Calculated properties

Within r2SCAN meta-GGA, monoclinic PmSmHo2N4 (#10) is found to have an electron mass 15° off the [101] direction of 0.17 m0 and a conduction-band effective mass normal to that direction of 0.16 m0.

Within r2SCAN shifted to the HSE06 gap, rhombohedral Na2Mg3Cl8 (#166) is found to have a n(E ⊥ c) at 589 nm of 1.66 and a refractive index at 589 nm for light polarized along c of 1.65.

Within r2SCAN meta-GGA, monoclinic Sr3Sm2UN6 (#12) is found to have a NN U–N separation of 2.24 Å, a NN Sm–N separation of 2.51 Å and a NN Sr–N separation of 2.65 Å.

Within r2SCAN+rVV10, C42H18F8O4 (P-1) is found to have an effective mass of electrons (13° from the normal to the a–c plane) of 4.1 m0, an electron mass 18° off the [101] direction of 7.0 m0 and an electron mass 14° off the [10−1] direction of 22 m0.

orthorhombic Li2CrO4·2H2O (#19) was studied in r2SCAN meta-GGA, where its electric field gradient V_zz at Cr equals -0.74 ×10²¹ V/m², its chromium electric field gradient (EFG) asymmetry parameter equals 0.88, its magnitude of C_Q(Cr) equals 2.68 MHz and its highest pure quadrupole resonance frequency of chromium equals 1.51 MHz.

hexagonal Hf3Zr4 (#176) was studied in r2SCAN meta-GGA, where its number of interstitial electrons per formula unit equals 0.03.

Within r2SCAN+U+rVV10, tetragonal Cs2WBr4F2 (#139) is found to have a m_e* (DOS) of 15 m0, an effective density of states in the conduction band at 300 K of 1.4e+21 cm^-3, an E_CB2 − E_CB1 of 0.00 eV, a hole effective mass m_p* of 2.4 m0, a density-of-states mass m_d* for holes of 5.4 m0 and an effective DOS N_v (T = 300 K) of 3.1e+20 cm^-3.

Within r2SCAN shifted to the HSE06 gap, orthorhombic NaNdGa4S8 (#70) is found to have a long-wavelength refractive index of 2.30, a high-frequency dielectric constant ε_∞ of 5.29, a n at 589 nm of 2.40, a long-wavelength refractive-index anisotropy of 0.131, a birefringence (λ = 589 nm) of 0.151 and a V_d of 18.

tetragonal ZrMnPt2 (#139) was studied in r2SCAN meta-GGA, where its NN Mn–Pt separation equals 2.83 Å and its NN Zr–Pt separation equals 2.83 Å.

triclinic KSb2Cl7 (#2) was studied in HSE06 hybrid DFT, where its theoretical band gap equals 4.3 eV.

Within r2SCAN meta-GGA, trigonal Y3AgIn2 (#164) is found to have a mean atomic volume of 26 Å3/atom.

YPuBr5 (P21/m) was studied in r2SCAN+rVV10, where its n(Y 4d) per atom summed over filled states equals 1.7, its n(Pu 6d) per atom summed over filled states equals 1.7, its n(Pu 5f) per atom summed over filled states equals 5.7, its Pu 5f-band center vs. E_F (occupied states) equals -0.80 eV, its n(Br 4p) per atom summed over filled states equals 5.3 and its Br 4p-band center vs. E_F (occupied states) equals -4.84 eV.

Within r2SCAN+rVV10, trigonal SrErInCl6 (#163) is found to have an enthalpy of formation of -2.4 eV/atom.

orthorhombic LaIrGe2 (#63) was studied in r2SCAN meta-GGA, where its shear elastic modulus equals 43.4 GPa, its Young's modulus equals 115 GPa, its ν equals 0.33, its crystallographic density D_x equals 9.48 g/cm3, its B equals 112 GPa and its elastic anisotropy index Aᵁ equals 0.25.

Within r2SCAN+rVV10, trigonal Ra3SeS2 (#164) is found to have a mean atomic volume of 37 Å3/atom.

Rb3Pa2PuO9 (P-3m1) was studied in r2SCAN meta-GGA, where its mean atomic volume equals 16 Å3/atom.

C22H29BO4 (P1) was studied in r2SCAN+rVV10, where its m_e* along a equals 2.5 m0 and its electron mass 2° off the [01−1] direction equals 4.0 m0.

Within r2SCAN meta-GGA, orthorhombic MgRuGe (#62) is found to have a small-sphere absorption in water over the 400–700 nm range of 15 μm²/μm³ and a small-sphere absorption in water over the 700–1350 nm range of 5.1 μm²/μm³.

tetragonal Sr2CaAg3Sn4 (#115) was studied in r2SCAN meta-GGA, where its unscreened free-carrier plasma energy ħω_p equals 4.04 eV, its lowest principal unscreened plasma frequency equals 1.38 eV, its lowest plasmon excitation energy equals 11.78 eV, its plasmonic quality factor −ε_1/ε_2 at 633 nm equals 0.04, its solar absorptance of an opaque sample equals 41 % and its visible light transmittance of a 10 nm film equals 30 %.

Within r2SCAN meta-GGA, Sc2TiRu3 (P4/mmm) is found to have an interband ε_2 at 3 eV of 22 and an interband ε_2 at 5 eV of 13.

Within r2SCAN meta-GGA, AcCuTh2N4 (Cmcm) is found to have a n(Th 6d) per atom summed over filled states of 1.8, a normalized first moment of the occupied Th 6d projected density of states about the VBM of -2.49 eV, a n(Th 5f) per atom summed over filled states of 0.7, a normalized first moment of the occupied Th 5f projected density of states about the VBM of -1.50 eV, a n(N 2p) per atom summed over filled states of 4.0 and a normalized first moment of the occupied N 2p projected density of states about the VBM of -1.99 eV.

Within r2SCAN+U, tetragonal LiCoInF6 (#102) is found to have a largest on-site spin moment (sphere-integrated) of 2.65 Bohr magnetons and an energy of the lowest competing magnetic order relative to the lowest altermagnetic order of -0.5 meV per magnetic atom.

orthorhombic ordered Ba0.5Sr0.5PdAl2 (#38) was studied in r2SCAN meta-GGA, where its interband ε_2 at 0.5 eV equals 53, its interband ε_2 at 0.75 eV equals 51, its interband ε_2 at 1 eV equals 31, its interband ε_2 at 1.25 eV equals 18, its interband ε_2 at 1.5 eV equals 14 and its interband ε_2 at 2 eV equals 8.2.

Within r2SCAN meta-GGA, orthorhombic SrMg5Pd2 (#71) is found to have an average atomic basin volume of strontium from Bader analysis of 22.0 Å^3, an average atomic basin volume of magnesium from Bader analysis of 11.7 Å^3 and an average atomic basin volume of palladium from Bader analysis of 51.4 Å^3.